Computed values

Crystal & Space group & Case & Functional & Remark & Result \\
\hline
RuSi2 & Fm-3m & - & PBEsol & without LO-TO splitting & highest phonon wavenumber at q = 0 (without LO–TO splitting) 269 cm^-1 \\
WTeMo2O12 & I4mm & - & PBE & - & ΔE$_f$ -1.69 eV per atom \\
TiSi$_2$TaC$_4$ & P3m1, #156 & - & PBE & - & cell parameter a 3.210 angstrom; length of lattice vector c 10.92 angstrom; D$_{calc}$ 5.677 g/cm3; average nearest-neighbor distance 1.954 angstrom; shortest Ti–X distance (X in the first shell) 2.002 angstrom; longest Ti–neighbour distance in the first coordination sphere 2.122 angstrom \\
Y$_2$InGaO$_6$ & P-6m2, #187 & - & PBEsol & - & computed E$_g$ 2.09 eV \\
W2MoO9 & Cmmm & +0.75% shear strain between [100] and [010] & PBE & - & average nearest-neighbor distance 1.911 angstrom; shortest W–X distance (X in the first shell) 1.911 angstrom; longest W–neighbour distance in the first coordination sphere 1.926 angstrom \\
InLi$_3$O$_2$ & Cmme, #67 & - & SevenNet-0 (machine-learned potential) & doubtful: it relaxed to a cell whose proportions differ from the given one's by over 8% & atomic volume 14.4 Å³ per atom \\
Ba2CaMoO6 & Fm-3m & +1.5% biaxial strain in the (001) plane & PBE & - & electron effective mass 0.91 m_e \\
HfZrSiGe & Pmm2, #25 & - & PBE & - & D$_{calc}$ 8.259 g/cm3; average nearest-neighbor distance 2.735 angstrom; cell parameter a 3.945 angstrom; unit-cell parameter b 7.583 angstrom; length of lattice vector c 4.980 angstrom; mean distance between the zirconium site and the 12 closest atoms 3.023 angstrom \\